Calculated properties

r2SCAN gives La₆SbO₁₂ (#148) a N(EF) with SOC of 0.58 per eV per atom.
r2SCAN gives CaLa₂ThN₄ (#139) a La NQCC (absolute value) of 6.85 MHz, a highest La NQR frequency of 1.47 MHz, an electric field gradient Vzz at Th of -19.5 ×10²¹ V/m², a η of the EFG at Th of 0.00, a Th NQCC (absolute value) of 1466 MHz and a highest Th NQR frequency of 440 MHz.
r2SCAN predicts that Mg12Zn6Ga (R-3) has a real permittivity ε′ at 633 nm of -37 and an Im(ε) at 633 nm of 18.
r2SCAN+U+rVV10 predicts that Tl₃Co₂Br₈ (#2) has a magnetization M of 0.39 μ_B/atom.
r2SCAN predicts that Ta₆Mo (#139) has a tantalum 5d density of states at the Fermi energy per eV per tantalum atom of 0.95 and a molybdenum 4d density of states at the Fermi energy per eV per molybdenum atom of 0.91.
HSE06 gives Cu₂NiF₆ (#12) a maximum absolute site-projected moment within Ni spheres of 1.76 μ_B and a maximum absolute site-projected moment within Cu spheres of 0.82 μ_B.
r2SCAN+rVV10 gives Sn₄Sb₃ (#166) a bare plasma frequency ωpl of 5.72 eV, an RMS Fermi velocity of 10.6 ×10⁵ m/s, an electrical resistivity times electron MFP of 17.2 ×10⁻¹⁶ Ω m², a ħω_p,min of 4.42 eV, a largest principal value of ωp of 6.26 eV and an electrical resistivity times electron mean free path (ρ·λ) for transport along the best axis of 14.8 ×10⁻¹⁶ Ω m².
r2SCAN predicts that Ca₃GaN (#221) has an electric field gradient Vzz at Ca of -9.01 ×10²¹ V/m², a η of the EFG at Ca of 0.00, a Ca NQCC (absolute value) of 8.89 MHz, a highest Ca NQR frequency of 1.91 MHz, an electric field gradient Vzz at Ga of 0.00 ×10²¹ V/m² and an electric field gradient Vzz at N of 0.00 ×10²¹ V/m².